First-principles data

Q: What does PBE0-D3(BJ)//ωB97X-D3(BJ) give for gaseous TeH(NEtMe) (name: (ethylmethylamido)hydridotellurium) (remark: not checked against measurements; the ion is at best metastable)?
A: The AIE is 7.24 eV.